Simulation summary

Formula  Space group  Case  Functional  Remark  RPA reaction energy for release of solid Se [eV per Se atom]
Ge2Se3  P-31m, no. 162  reaction: release_Se  the RPA on a reaction (on r2SCAN's orbitals, with some energies from vdW-DF-cx)  from its rivals  0.73